DFT results

## double perovskite La2FeCoO6 (R-3), -0.75% uniaxial strain along [0001]
r2SCAN+SOC results
maximum site-projected spin moment: 3.934 μ_B
maximum on-site orbital magnetic moment (absolute value): 0.017 μ_B

## CsMnFeO6 (P-31c)
r2SCAN meta-GGA results
remark: not the ground state
maximum site-projected spin moment: 2.424 μ_B
energy relative to the ordered P-31m structure: 0.210 meV/atom

## Mn2PbAl (P4/mmm)
r2SCAN meta-GGA results
remark: doubtful: the cells may differ in a second way, such as a distortion that only some of them made, so their differences needn't come from the stated change
maximum site-projected spin moment: 3.855 μ_B

## VSn4 (I-42m)
DFT-LDA results
remark: doubtful
maximum site-projected spin moment: 1.254 μ_B